* La3ScO6 (Amm2), F substituting for O (next to 5 La, 2 O and 1 Sc), 8.33% F: r2SCAN meta-GGA lattice constant a 3.903 Å, lattice constant b 9.532 Å, lattice constant c 8.537 Å, mean distance from the doped site to its 8 nearest neighbours 2.714 Å, change in volume per atom 1.202 %
* ZnN2O6 (#205), Ga substituting for Zn, 1-in-4 replacement: DFT (PBEsol) lattice constant a 7.450 Å, mean distance from the doped site to its 6 nearest neighbours 2.002 Å, change in volume per atom -1.781 %
* ScTiCN (#160): DFT (PBE) lattice constant a 3.120 Å, lattice constant c 15.46 Å, density 4.544 g/cm³, mean distance to the nearest neighbour 2.179 Å, shortest distance between two atoms 2.146 Å
* MgZnO2 (#160): DFT (PBEsol) lattice constant a 3.231 Å, lattice constant c 31.52 Å, density 4.254 g/cm³, mean distance to the nearest neighbour 1.972 Å, shortest distance between two atoms 1.965 Å
* GeSiO4 (#65): DFT (PBE) lattice constant a 6.131 Å, lattice constant b 6.206 Å, lattice constant c 2.799 Å, density 5.136 g/cm³, mean distance to the nearest neighbour 1.824 Å, shortest distance between two atoms 1.809 Å
* ilmenite-type LiTaO3 (#148): r2SCAN meta-GGA lattice constant a 5.213 Å, lattice constant c 14.24 Å, density 7.011 g/cm³, mean distance to the nearest neighbour 1.954 Å, mean distance from Li to its 6 nearest neighbours 2.206 Å [measured: LiTaO3 (3m, R3c): density 7.45 g/cm³ (single crystal)]
* WMoGeSi3 (#38): DFT (PBEsol) lattice constant a 4.566 Å, lattice constant b 4.562 Å, lattice constant c 7.914 Å, density 8.797 g/cm³, mean distance to the nearest neighbour 2.606 Å, shortest distance between two atoms 2.583 Å
* SnSSe (#156), Sb substituting for Sn (next to 6 Se), 25% Sb doping: PBE+D3(BJ) lattice constant a 3.750 Å, lattice constant c 11.94 Å, mean distance from the doped site to its 6 nearest neighbours 2.756 Å, change in volume per atom 0.530 %
* Nb3TiN4 (#187), C substituting for N (next to 6 Nb), 25% C doping: DFT (PBE) lattice constant a 2.973 Å, lattice constant c 11.31 Å, mean distance from the doped site to its 6 nearest neighbours 2.232 Å, change in volume per atom 1.480 %
* zinc-blende SiGe, Mn substituting for Si, 1-in-27 replacement: DFT (PBE) lattice constant a 5.615 Å, mean distance from the doped site to its 4 nearest neighbours 2.440 Å, change in volume per atom 0.174 %
* LaHg2 (P6/mmm), Sr substituting for La, under -3% of biaxial strain in the (0001) plane, 1 in 12: DFT (PBE) lattice constant a 4.933 Å, lattice constant c 3.825 Å, mean distance from the doped site to its 14 nearest neighbours 3.553 Å, change in volume per atom 1.141 %
* ZrTiO4 (Pmc21): DFT (PBE) lattice constant a 3.902 Å, lattice constant b 9.436 Å, lattice constant c 6.199 Å, density 2.955 g/cm³, mean distance to the nearest neighbour 1.912 Å, shortest distance between two atoms 1.801 Å [measured: ZrTiO4 (orthorhombic, Pbcn): density 5.06 g/cm³]
* Ge3Si7 (#44): DFT (PBEsol) lattice constant a 3.901 Å, lattice constant b 19.47 Å, lattice constant c 5.502 Å
* ZnSiAs2 (#160): DFT (PBE) lattice constant a 4.005 Å, lattice constant c 19.48 Å
* Mg2SSe (#166): DFT (PBEsol) lattice constant a 3.758 Å, lattice constant c 36.81 Å
* wurtzite CdSe (#186): r2SCAN meta-GGA lattice constant a 4.343 Å, lattice constant c 7.084 Å, density 5.493 g/cm³, mean distance to the nearest neighbour 2.657 Å, shortest distance between two atoms 2.657 Å [measured: a = 6.05 Å, density 5.74 g/cm³ (300 K)]
* Al4GeSiS10 (#31): DFT (PBE) lattice constant a 7.179 Å, lattice constant b 9.967 Å, lattice constant c 9.796 Å
* TiNbAl6 (#65), Mo substituting for Nb, 1-in-4 replacement: DFT (PBEsol) lattice constant a 5.387 Å, lattice constant b 8.528 Å, lattice constant c 5.383 Å, mean distance from the doped site to its 12 nearest neighbours 2.790 Å, change in volume per atom -0.874 %
* MoTe4Br (#2): PBE+D3(BJ) lattice constant a 6.792 Å, lattice constant b 7.685 Å, lattice constant c 7.689 Å
* NiCu3 (#225): DFT (PBE) lattice constant a 5.714 Å
* Sn3S2Se3Te, Cl substituting for Se (site 2 of 3) in a sheet, 1-in-9 replacement: DFT (PBE) lattice constant a 3.874 Å, lattice constant b 20.03 Å, height between the outermost atoms 3.593 Å, mean distance from the doped site to its 3 nearest neighbours 2.844 Å, change in area per atom 0.493 %
* HfC (#139), +1% biaxial strain in the (001) plane: DFT (PBEsol) lattice constant a 3.289 Å, lattice constant c 4.587 Å
* NbN (#109): r2SCAN meta-GGA lattice constant a 2.904 Å, lattice constant c 10.31 Å, density 8.168 g/cm³, mean distance to the nearest neighbour 2.219 Å, mean distance from N to its 6 nearest neighbours 2.234 Å [measured: NbN (phase not stated): density 8.4 g/cm³ (298 K)]
* B2 MgTl (#221): DFT (PBEsol) lattice constant a 3.615 Å [measured: a = 3.635 Å (CsCl type (B2))]